Compound & Space group & Functional & Remark & Energy of mixing from Ti2N2O and Zr2N2O in the C2/m structure [meV/atom] \\
\hline
monoclinic ZrTiN₂O & C2/m & MS-B86bl & doubtful: it includes the strain energy of another functional's geometry & -36.93 \\
monoclinic ZrTi₃N₄O₂ & Cm & r²SCAN & doubtful: the cell and its end members may not have kept one structure & -3.783 \\